First-principles data

Within r2SCAN+rVV10, BaCu2TiS4 in Pbcm is found to have a volume of 21.7 Å³/atom.

Within r2SCAN+U, Ba₂Ni₃O₉Rb₂ in P6̄m2, #187 is found to have a density of 4.48 g/cm³ and an energy above competing phases of 62 meV/atom.

Al₁₀BeGa₂O₂₄Zn₅ in C2, #5 was studied in a search for surface states (r2SCAN) (remark: may differ on a face or cut of like energy), where its calculated part of the gap that surface states fill equals 0.57 eV, its calculated reach of filled surface states into the gap equals 0.43 eV and its calculated reach of empty surface states into the gap equals 0.13 eV.

Cs4NiPtAs4 in Amm2 was studied in r2SCAN meta-GGA, where its volume equals 33.4 Å³/atom.